Calculated properties

According to r²SCAN, against HSE06's band edges, a missing N atom in orthorhombic calcium silicon nitride (P2_12_12_1) has a donor ionization energy ΔED from the conduction band edge of 1.93 eV, an acceptor energy level EA measured from the top of the valence band of 3.74 eV and a deepest defect level measured from the nearest band edge of 1.93 eV.